Calculated properties

[vdW-DF3-opt1] ZnHgV2O7 [C2] (remark: doubtful: it includes the strain energy of another functional's geometry): mixing enthalpy with respect to C2/m Zn2V2O7 and C2/m Hg2V2O7 = -5.349 meV/atom